DFT results

compound & space group & case & functional & remark & result \\
\hline
YPd2Ge & Pnma & (010) surface, ending in half a plane of Pd over Pd and, on the other side, ending in half a plane of Pd over YGe & r2SCAN & - & mean surface energy γ 1.54 J m⁻²; mean surface stress (f$_{xx}$ + f$_{yy}$)/2 (tension positive) 0.8 N/m \\
high-temperature Ru$_2$Ge$_3$ & - & neutral V$_{Ru}$, site 2a at 0 0 0.25, Ru-rich & r2SCAN & - & defect formation enthalpy ΔH$_f$ 2.61 eV \\
PdY$_3$ & Pnma & (100) surface plane, top layer 2 Y, then Pd & r2SCAN & - & surface energy γ 1.25 J m⁻² \\
rhombohedral LaAlO3 & R-3c & Ca on La's site next to Ca on La's site & r2SCAN & - & lowest total energy found for defects 5.36 Å apart minus that of the nearest pair in the -2 charge state -0.05 eV; lowest total energy found for defects 5.37 Å apart minus that of the nearest pair in the -2 charge state -0.05 eV \\
CrCaO$_4$ & I4$_1$/amd & - & r2SCAN with HSE06 band edges & only lower bounds & p-type pinning level above the valence band edge 1.16 eV; n-type Fermi-level limit below the conduction band edge -1.19 eV \\
thenardite (Na$_2$SO$_4$) & - & (001) surface plane, top layer 2 O, then Na$_2$S, from the bulk band edges & r2SCAN & - & ionisation energy 7.40 eV \\
Pt$_3$Mg$_2$O$_8$ & C2/m & Al$_{Mg}$ & HSE06 & - & (+1/0) thermodynamic transition level above the valence band edge 1.90 eV; (+1/0) thermodynamic transition level below the conduction band edge 1.14 eV; (0/−1) thermodynamic transition level above the valence band edge 2.36 eV; (0/−1) thermodynamic transition level below the conduction band edge 0.68 eV \\
cubic SnNb$_3$ & - & (100) surface plane, top layer half a layer of Nb, then Nb$_2$Sn & r2SCAN & - & work function φ 3.87 eV \\
SnNi$_4$Zr & F$\bar{4}$3m & neutral V$_{Ni}$, Ni-rich & r2SCAN & - & defect formation enthalpy ΔH$_f$ 1.55 eV \\
heidornite (Na$_2$Ca$_3$B$_5$O$_{18}$S$_2$H$_2$Cl) & - & Se$_{Cl}$, in the growth that favours it most & r2SCAN with HSE06 band edges & - & E$_{form}$ (E$_F$ at midgap) 1.25 eV \\
CuY$_2$KS$_4$ & Cmcm & (130) surface plane, top layer half a layer of Cu, then K & r2SCAN & - & direction-averaged surface stress (tensile positive) 0.9 N/m \\
PaGa$_2$TlCl$_8$ & P2/m & - & HSE06 & - & calculated E$_g$ (monolayer) 2.19 eV \\
CdSiAsP & Cc & O$_{As}$ & HSE06 & - & (+1/−1) thermodynamic transition level above the valence band edge 1.30 eV; (+1/−1) thermodynamic transition level below the conduction band edge 0.52 eV \\
Al4SiC4 & P63mc & C vacancy, site 2b at 1/3 2/3 0.98 & r2SCAN with HSE06 band edges & further charges may be stable & ZPL (h⁺ capture at q = +1) 1.50 eV; reorganization energy for hole capture by the q = +1 defect 0.42 eV; average vibrational quantum for hole capture by a center of charge +1 66 meV; lower bound on the HR factor for hole capture at charge +1 6.4; classical barrier ΔE$_b$ for non-radiative hole capture in the +1 charge state 0.68 eV; PL peak position for radiative hole capture by the +1 charge state 1.07 eV \\
Ga$_2$Ta$_3$ & P4/mbm & (110) surface plane, top layer Ga, then Ta & r2SCAN & - & work function φ 4.28 eV \\
MgCdTe2 & I-42d & F on Te's site, in the growth that favours it most & r2SCAN+rVV10 with HSE06 band edges & - & E$_{form}$ (E$_F$ at midgap) 1.66 eV \\
TaTi$_4$C$_5$ & I4/m & (100) surface plane, top layer TiC, then TiC and TaC & r2SCAN & - & work function φ 3.97 eV \\
YBiSe3 & P21/m & interstitial Bi, in the growth that favours it most & r2SCAN+rVV10 with HSE06 band edges & - & formation energy at the VBM for charge state +3 -2.29 eV; formation energy at the VBM for charge state +1 0.33 eV \\
YV0.5As0.5O4 & I41/amd & random alloy & HSE06 & - & band gap from the valence band maximum to the conduction band edge near k = (0, 0, 0.19) 5.05 eV \\
AsP & P2$_1$/m & - & r2SCAN+rVV10 & - & exfoliation energy 15.4 meV/Å²; exfoliation energy 78 meV atom⁻¹; depth of the monolayer valence band maximum below the vacuum level 5.82 eV; monolayer electron affinity 4.05 eV \\
ScBi$_3$O$_6$ & R$\bar{3}$ & Bi$_{i}$, in the growth that favours it most & r2SCAN with HSE06 band edges & further charges may be stable & E$_{form}$ (E$_F$ at midgap) 2.90 eV \\
SnAg$_3$ & Imm2 & (010) surface plane, top layer Ag, then Ag & r2SCAN & - & work function φ 4.50 eV \\
Na5Nd4Si4O16F & I-4 & Na vacancy, site 2a at 0 0 0 & r2SCAN with HSE06 band edges & further charges may be stable & ZPL (e⁻ capture at q = 0) 5.02 eV; lattice relaxation energy for electron capture by the 0 charge state 1.36 eV; mean phonon energy ħω for electron capture at q = 0 63 meV; Huang–Rhys factor S (lower bound, electron capture, q = 0) 21.4; classical electron capture barrier ΔE$_b$ (initial charge 0) 2.48 eV; peak photon energy emitted if electron capture by the 0 charge state is radiative 3.67 eV \\
Te$_2$Se & P6$_3$mc & P$_{Se}$, in the growth that favours it most & r2SCAN+rVV10 with HSE06 band edges & - & E$_{form}$ (E$_F$ at midgap) 1.27 eV \\
Ga$_5$As$_3$Se$_3$ & Pmm2 & Mg$_{Ga}$, site 2g at 0 0.34 0.01, in the growth that favours it most & r2SCAN+rVV10 with HSE06 band edges & further charges may be stable & formation energy at the VBM for charge state +1 0.99 eV; formation energy at the VBM for charge state 0 0.88 eV; formation energy at the VBM for charge state -1 1.42 eV \\
Dion–Jacobson Ta$_3$Ba$_2$CsO$_{10}$ & - & O$_{i}$ & r2SCAN with HSE06 band edges & - & ZPL (e⁻ capture at q = +1) 1.92 eV; lattice relaxation energy for electron capture by the +1 charge state 1.62 eV; mean phonon energy ħω for electron capture at q = +1 58 meV; Huang–Rhys factor S (lower bound, electron capture, q = +1) 27.7; classical electron capture barrier ΔE$_b$ (initial charge +1) 0.01 eV \\
Yb$_2$O$_2$Se & P$\bar{3}$m1 & (10$\bar{1}$0) surface plane, top layer half a layer of Se, then YbO & r2SCAN & - & surface energy γ 1.13 J m⁻² \\
Al$_2$Cu$_2$TeS$_3$ & C2 & Mg$_{Al}$ & r2SCAN with HSE06 band edges & - & (0/−1) thermodynamic transition level above the valence band edge 0.11 eV; (0/−1) thermodynamic transition level below the conduction band edge 2.27 eV \\
AgBa$_2$Si$_3$ & Fddd & Ga$_{Si}$, site 32h at 0.11 0.3 0.88 & r2SCAN with HSE06 band edges & - & (0/−1) thermodynamic transition level above the valence band edge 0.06 eV; (0/−1) thermodynamic transition level below the conduction band edge 0.11 eV \\
monoclinic ZrO2 & P21/c & Cl on O's site next to Ga on Zr's site & HSE06 & - & total magnetic moment in charge state 0 0 Bohr magnetons; total magnetic moment in charge state -2 0 Bohr magnetons \\
CoScSi & Pnma & (101) surface plane, top layer ScSi, then Sc & r2SCAN & - & atom-projected moment m of the Co atoms closest to the surface 0.80 Bohr magnetons \\
NaPO$_3$NH$_3$ & P6$_3$ & Cl$_{O}$ & r2SCAN with HSE06 band edges & - & ZPL (h⁺ capture at q = -1) 4.19 eV; reorganization energy for hole capture by the q = -1 defect 1.41 eV; average vibrational quantum for hole capture by a center of charge -1 109 meV; classical barrier ΔE$_b$ for non-radiative hole capture in the -1 charge state 1.37 eV; PL peak position for radiative hole capture by the -1 charge state 2.78 eV; free-to-bound emission linewidth at 300 K (hole capture in charge state -1) 0.94 eV \\